DFT results

## the reaction Si3H8* + Cl* → SiH3SiH2SiH2* + HCl* on Ni-terminated δ-Ni2Si(100) (axes b < a < c) precovered with 5.7 Cl per nm², 1.05 nm² cell
rev-vdW-DF2 results
remark: not checked against measurements; an adsorbed state may be short-lived; it may split as it lands; an adsorbate has partly split
reaction energy (each species adsorbed separately): -0.06 eV